formula  symmetry  system  method  remark  result
hexagonal Na3P  P63/mmc  (10-11) surface, ending in Na over 2 Na  r2SCAN  -  bulk CBM minus lowest unoccupied surface-state energy 0.25 eV; direction-averaged surface stress (tensile positive) 0.3 N/m
A15 W  -  dilute Ti impurity  r2SCAN  it replaces W  enthalpy of solution from the pure element -0.35 eV; volume change ΔV -0.3 Å³ per solute atom
monoclinic C8H16FeN4Na2O4S2 (100) surface  P2_1/c  terminated by H0.5O0.5 (out of HON) over 0.5 H (out of 2 H), a half layer of Na, 1.5 H (out of 2 H), H0.5O0.5N (out of HON) and H  r2SCAN+rVV10  -  calculated surface band gap 3.07 eV
hexagonal InRhU (0001) surface  P-62m  terminated by Rh2In3 over U3Rh  r2SCAN  -  workfunction 4.06 eV